Computed values

PBEsol gives CoAg₂Cu₂ (space group I4/mmm) (+2% biaxial strain in (001), no Poisson relaxation) (remark: doubtful) a magneto-crystalline anisotropy energy per atom (positive values indicate an easy axis) of 0.026 meV/atom and a uniaxial magnetocrystalline anisotropy constant K_u (positive for easy axis) of 0.300 MJ/m³.

PBEsol predicts that Ir₃Co₄Pt (space group P4mm) (remark: doubtful: the k-mesh, or the interpolation on it, may be too coarse) has a magneto-crystalline anisotropy energy per atom (positive values indicate an easy axis) of -0.260 meV/atom and a uniaxial magnetocrystalline anisotropy constant K_u (positive for easy axis) of -3.364 MJ/m³.